| Formula | Space group | System | Theory | Remark | Result |
|---|---|---|---|---|---|
| tetragonal Co1 Ni1 Rh2 | I-4m2 | using the CoRh2Pt cell parameters | GGA-PBEsol | - | net magnetic moment μ 0.84 μ_B/atom |
| trigonal Hf1 O6 Sn2 | P-31m | - | r2SCAN+D3(BJ) | without LO-TO splitting | highest optical phonon frequency at Γ 732 cm⁻¹ |